{"formula": "titanium trialuminide", "sg": "I4/mmm, no. 139", "case": "freestanding 0.44 nm (101) film, D022 structure, 5 atomic layers, both faces Al-terminated and cut 0.87 Å above the next Al layer, 300 K, current along [1-1-1]", "xc": "PBEsol on rescaled r2SCAN geometries", "remark": "not checked against measurements; functionals differ widely on its moments", "width-normalised ballistic conductance for a chemical potential shift of -0.2 eV [G₀/nm]": 2.96, "width-normalised ballistic conductance for a chemical potential shift of -0.1 eV [G₀/nm]": 2.56, "width-normalised ballistic conductance for a chemical potential shift of +0.1 eV [G₀/nm]": 4.43, "width-normalised ballistic conductance for a chemical potential shift of +0.2 eV [G₀/nm]": 4.30}
{"formula": "platinum", "sg": "Fm-3m, no. 225", "case": "freestanding 1.76 nm (100) film, number of atomic layers: 9, T: 300 K, transport axis: [001]", "xc": "RPBE on rescaled PBEsol geometries", "remark": "not checked against measurements", "G_ball/W [G₀/nm]": 36.7, "ballistic conductance per unit area [×10¹⁵ S/m²]": 1.58, "specific ballistic conductance (G/A) divided by its bulk value": 0.769, "conductivity normalised by its bulk value at the same constant τ": 0.579}